Calculated properties

| compound | space group | theory | remark | me* [m₀] |
|---|---|---|---|---|
| BiCuSeTe | R3m | DFT-PBEsol | doubtful: the gap is so narrow that the bands may be inverted | 0.37 |